First-principles data

Sc6Rh2In in Immm was studied in r2SCAN, where its net moment equals 0.04 μB per atom.
Y3Ir2Pd in Cmmm was studied in r2SCAN, where its volume equals 20.4 Å³ per atom.
La4TiN5 in I4 was studied in r2SCAN, where its quadrupole coupling size (Ti) equals 14.2 MHz and its highest NQR line (Ti) equals 3.03 MHz.
CoZr6Br15 in Im-3m was studied in r²SCAN+rVV10 shifted to the HSE06 gap, where its refractive index at long wavelengths equals 2.48, its electronic permittivity equals 6.17, its refractive index at 589 nm equals 2.79, its onset of direct absorption at 1 per μm equals 1.69 eV, its calculated onset above band gap equals 0.00 eV and its onset of direct absorption at 10 per μm equals 1.98 eV.
Within r2SCAN, Ca2BiO4 in Pbam is found to have a field gradient Vzz (Ca) of 2.33 ×10²¹ V/m², a field gradient's asymmetry (Ca) of 0.93, a quadrupole coupling size (Ca) of 2.30 MHz, a highest NQR line (Ca) of 0.447 MHz, a field gradient Vzz (Bi) of -22.0 ×10²¹ V/m² and a field gradient's asymmetry (Bi) of 0.88.
Within r2SCAN, BaMgGe in P4/nmm is found to have a bulk over shear modulus of 1.42, a longitudinal sound speed of 3.89 km/s, a transverse sound speed of 2.35 km/s, a mean sound speed of 2.59 km/s, a Debye temperature of 252 K and a minimum lattice thermal conductivity of 0.51 W/(m K).
TlH2Br3 in C2/c was studied in r²SCAN+rVV10, where its energy of formation equals -0.48 eV per atom.
Within r2SCAN, Sr2Mg3Zn6 in Cmmm is found to have a calculated band gap of 0.00 eV.